Formula; Space group; Case; Method; Remark; Result
amorphous Ga-Zn oxide (Ga:Zn = 1:2); -; "H atom (neighbours Ga at 1.64 Å (which has 4 O), Zn at 1.73 Å (4 O); nearest O at 2.48 and 2.54 Å) at an O vacancy with one H 2.9 Å away (charge 0; as H on metal; the missing O was bonded to 1 Ga and 3 Zn; the metals nearest to the vacant site are Zn at 1.7 Å, Zn at 1.9 Å, Ga at 3.4 Å, Zn at 3.4 Å and Ga at 3.6 Å)"; HSE06 on r2SCAN geometries; "a learned potential made the glass; this form is never the stable one in HSE06"; s-orbital spin population in the atom's PAW sphere 0.002 electrons
o-HfO₂ (Pca2_1) anion-doped with S on 3.12% of the anion sublattice; -; stress-free, Hf32O62S2 cell, lowest unconstrained path found for polarization reversal in 32 formula units; r2SCAN+rVV10; the saddle is unconfirmed; "transition-state volume per cation 33.70 Å3; calculated bandgap energy (at the transition state) 3.4 eV"
reactant complex of the gas-phase ligand exchange Cu(dmap)2 + BCl3 → Cu(dmap)Cl + BCl2OCH(CH2N(CH3)2)(CH3); -; "doublet; dmap: 1-dimethylamino-2-propoxide"; ωB97X-D3(BJ); -; "r_B–O (bond formed during the reaction) 1.47 Å; Mayer bond index of the B-O bond that the reaction creates 0.82"
α-Al2O3; R-3c; Hf on Al's site next to La on Al's site, charge 0, spin 1/2, about C3 symmetry, nucleus: O with 2 Al at 1.83 to 1.84 Å, 1 Hf at 2.11 Å and 1 La at 2.48 Å, 2.11 Å from the atom with the most spin, mean of 3 alike; r2SCAN on HSE06 geometries; -; "¹⁷O NQCC -3.47 MHz; Voronoi spin population of the atom 0.049 electrons"
a 3-atom Ni cluster on TiN(111), with a full layer of F in the places of the next N; -; lowest flat-lying form; r2SCAN+rVV10; an idealized termination; "shortest Ni-Ni bond length in the cluster 2.20 Å; shortest adsorbate–F(surface) distance 2.03 Å; cluster net charge from Bader analysis 0.81 e; μ_spin(cluster), Hirshfeld 3.0 Bohr magnetons; binding energy of the cluster to the surface, relative to the free cluster in the same frozen geometry (positive if bound) 1.16 eV"
HfC; Fm-3m; Na migration by the vacancy mechanism, on Hf's site, paired with a vacancy of Hf; PBEsol on r2SCAN geometries; "the same calculation in r2SCAN missed its lab check; a lower path may be missing"; diffusion activation energy at constant vacancy concentration 2.72 eV
monoclinic HfO2(010) between Mo(110) electrodes; -; "interstitial O (1.5 Å outside the electrode's outer plane; nearest its centre are O at 0.0 Å, Hf at 2.1 Å and Mo at 2.2 Å) in a stack"; PBEsol on r2SCAN geometries; "atoms' shifts narrowly missed their lab check; one small model of the interface"; "initial-state Hf 4f XPS shift produced by the defect at a single atomic site 2.1 Å from its center -0.06 eV; initial-state Mo 3d XPS shift produced by the defect at a single atomic site 2.2 Å from its center 0.20 eV; defect-induced Mo 3d XPS binding energy shift in the initial-state approximation, averaged over 2 atoms located 2.3 Å from the center of the defect 0.25 eV; initial-state Hf 4f XPS shift produced by the defect at a single atomic site 2.3 Å from its center 0.13 eV; initial-state O 1s XPS shift produced by the defect at a single atomic site 2.6 Å from its center -0.19 eV; initial-state O 1s XPS shift produced by the defect at a single atomic site 2.7 Å from its center -0.17 eV"
outward O diffusion at the Al-terminated (110) surface of γ-TiAl; -; indices of the four-atom cell, the most weakly bound atom of an adsorbed layer of 10.2 O atoms/nm² (7 per cell), with the others left on the surface, from its most stable site 2.15 to 5 Å deep to that up to 2.15 Å deep; RPBE on rescaled rev-vdW-DF2 geometries; not checked against measurements; effective barrier for the overall process, ZPE not included 0.96 eV
reaction MoH2(cyclo[CCHCHCHCH])(Cp)* → MoH2(Cp)* + cyclo[CCHCHCHCH]* on Mo(110); -; -; harmonic transition-state theory on r2SCAN+rVV10//rev-vdW-DF2; "the same calculation in rev-vdW-DF2 missed its lab check on barriers; an adsorbate's ring lies on the surface, and has nearly left its metal"; "log10 of the rate constant of the forward reaction in s⁻¹ at 200 °C 4.5; log10 of the rate constant of the forward reaction in s⁻¹ at 300 °C 6.0; log10 of the rate constant of the forward reaction in s⁻¹ at 400 °C 7.0"
ligand substitution in water (C₄H₄O₆²⁻ + [Ti(H₂O)₆]³⁺ ⇌ [Ti(C₄H₄O₆)(H₂O)₄]⁺ + 2 H₂O); -; ligand, in any protonation state: L-tartrate; r2SCAN-D4/SMD//B3LYP-D4 with no outer waters; "the same calculation in ωB97M-V/SMD missed its lab check; the method's mean absolute error on like measurements is 10.1 log units"; decadic logarithm of the complexation constant at 25 °C 21.9
La on the Hf sublattice at the 180° domain boundary on (010) in polar orthorhombic Hf₀.₅Zr₀.₅O₂ (Pca2_1, No. 29); -; with the tetragonal pattern kept and the polar layers in register, cations ordered in planes that alternate along c, at -1% biaxial strain across the polar axis, charge -1, defect at (0, 0, 0) of the non-polar parent's cell, one defect per 53 Å² of wall, wall moving with oxygen staying in its cation tetrahedron; PBEsol on r2SCAN+rVV10 geometries; "not checked against measurements; the wall slides freely from some places; uncorrected for its images' field, which can attract the wall"; "E_a for domain-wall motion past the defect (overall, easy direction) 0.445 eV; overall migration barrier of the domain wall past the defect in the harder direction 0.611 eV"
ordered Hf₀.₅Zr₀.₅O₂; Pc; nearest-neighbor Al(Zr)–N(O) pair, polar orthorhombic phase, Hf and Zr in alternate (001) planes, charge -1, spin 1/2, on the O site with 1 Hf and 2 Zr at a mean 2.11 Å, about C1 symmetry, nucleus: N with 1 Al at 1.97 Å, 1 Hf at 2.22 Å and 1 Zr at 2.25 Å, part of the defect and with the most spin; HSE06; -; "isotropic part of the nitrogen-14 hyperfine tensor 22.5 MHz; ¹⁴N anisotropic hyperfine constant b (A∥ = a + 2b) 37.9 MHz; ¹⁴N nuclear quadrupole coupling constant 5.71 MHz; η_Q 0.18; Voronoi spin population of the atom 0.871 electrons; s-orbital spin population in the atom's PAW sphere 0.019 electrons"
NbP; I41md; free-standing 0.67 nm thick (100) film, 4 atomic layers, with 2.6 H atoms/nm² adsorbed in an ordered layer on the top face, 300 K, current along [010]; RPBE on rescaled r2SCAN geometries; not checked against measurements; "ballistic conductance per unit width 3.44 G₀/nm; ballistic electrical conductance divided by cross-section area 0.396 ×10¹⁵ S/m²; ballistic G/A as a fraction of the bulk value 6.39; conductivity ratio σ/σ_bulk assuming equal, constant relaxation times 3.09; G_bal/G_bal,clean along the same crystal direction 0.842"
gaseous Ni(CH3N(CH3)NH)(tmeda)Cl; -; tmeda: tetramethylethylenediamine; ωB97M-V//ωB97X-D3(BJ); a ground state's spin is unsure; lowest-energy spin multiplicity 3
gallium zinc oxide (amorphous, 5 Ga per 1 Zn); -; "O atom (bonded to 3 Ga; 2.92 Å from the defect) at an O vacancy (charge 0; the missing O was bonded to 3 Ga; nearest metals Ga at 1.5 Å, Ga at 1.6 Å, Ga at 2.1 Å, Ga at 3.6 Å and Ga at 3.7 Å)"; LAK on r2SCAN geometries; "such values missed their lab check; a learned potential made the glass"; NQCC C_Q for ¹⁷O 3.70 MHz
(101) surface of α-cristobalite SiO₂ with 4.9 Q³ silanols/nm²; -; "band of the Hf-N stretch of NH bonded to Hf and N (mixed with the motion of the slab's own bonds; one mode per cell) at the reacting site after the step O-HfCl3* + Me2NNH2 → O-HfCl2(NHNMe2)* + HCl (earlier: HfCl4 binds at O-H and loses Cl as HCl), 1.6 nm² cell"; rev-vdW-DF2; "such values missed their lab check in r2SCAN+rVV10; the product may have lower forms; less sure, as it couples to atoms that were held"; harm. freq. 639 1/cm
tetragonal ordered Ga₀.₅Al₀.₅Sb; P-4m2; Pd(Al), an ordered alloy; DD-RSH-CAM; a further charge may be stable; "highest thermodynamically stable charge state 0.00 e; lower limit of the stable charge states -2 e"
GaN(0001) with 0.75 ML Cl (three per four top-layer Ga atoms); -; one impact of a neutral 15 eV Ar atom, incident along the normal, aimed at a point 0.1 Å from the highest Ga atom, on a line that passes 1.78 Å from Cl 1.8 Å above the top and 1.85 Å from Cl 1.8 Å above the top, slab at 0 K, depths below the host's highest atom, negative above it; r2SCAN molecular dynamics; one trajectory, not a mean; "distance between the projectile and the closest atom at time 46.9 fs 2.02 Å; distance between the projectile and the closest atom at time 63.7 fs 2.03 Å; distance between the projectile and the closest atom at time 142.3 fs 2.59 Å; distance between the projectile and the closest atom at time 206.8 fs 2.60 Å; distance between the projectile and the closest atom at time 293.8 fs 3.25 Å; distance between the projectile and the closest atom at time 344.4 fs 3.90 Å"
4H-SiC; -; Hg(Si), 4H polytype, charge +1, spin 3/2, on the hexagonal site of Si, about C3v symmetry; DD-PBE0 on HSE06 geometries; -; "spin population summed over all C atoms 2.51 electrons; spin population summed over all Hg atoms 0.30 electrons; spin population summed over all Si atoms 0.19 electrons"
Zr on the Hf sublattice at the 180° domain boundary on (010) in polar orthorhombic HfO₂ (Pca2_1, No. 29); -; with the tetragonal pattern kept and the polar layers in register, at -2% biaxial strain across the polar axis, charge 0, defect at (0, 0, 0) of the non-polar parent's cell, one defect per 52 Å² of wall; r2SCAN+rVV10; not checked against measurements; "defect-to-DW binding energy (positive means attraction) 0.040 eV; absolute energy difference between the two domains 0.000 eV"
zinc-blende GaAs; -; Ti(Ga), charge 0, spin 1/2, about D2d symmetry, nucleus: Ga with 4 As at 2.45 to 2.46 Å, 4.01 Å from the atom with the most spin, mean of 4 alike; HSE06; the isotropic part lacks core polarization; "⁶⁹Ga principal hyperfine coupling constant (smallest in magnitude) -0.42 MHz; intermediate-magnitude principal value of the ⁶⁹Ga hyperfine tensor 1.41 MHz; largest-magnitude principal value of the ⁶⁹Ga hyperfine tensor 1.63 MHz"
cubic MgO; Fm-3m; nearest-neighbor Ga(Mg)–Ti(Mg) pair, charge -1, spin 1, about C2v symmetry; r2SCAN on HSE06 geometries; -; "spin population summed over all Ga atoms -0.01 electrons; spin population summed over all Mg atoms 0.08 electrons; spin population summed over all O atoms 0.25 electrons; spin population summed over all Ti atoms 1.68 electrons"
adsorbate-free Al (111) facet; -; Si atom (bonded to 2 H and 2 I, and to Al of the surface) of intact adsorbed SiH2I2, coverage 0.91 per nm²; PBEsol ΔSCF on r2SCAN+rVV10 geometries; its lab check passed, but had no case like this; BE(Si 2p3/2) relative to the Fermi edge with single-line experimental calibration 100.05 eV
Ru at the coincidence interface of Ir(111) with Si-terminated 3C-SiC(111); -; one solute atom per 0.77 nm², matched at 4:3 surface cells, rotated by 30°, SiC strained by 1.9% and 1.9%; r²SCAN; "not checked against measurements; an idealized interface, with no sites tried inside the SiC; the conductor would break within itself first"; free-surface segregation energy of a substitutional solute in iridium, segregated to the Ir fracture surface (negative if bound) -0.10 eV